Simulation summary

HSE06 with spin–orbit coupling run on Al0.8125Ga0.1875N/AlN on AlN(10−10) (remark: this method failed a lab check: barrier for holes) finished: valence band offset Ev(Al0.8125Ga0.1875N) − Ev(AlN) = 0.174 eV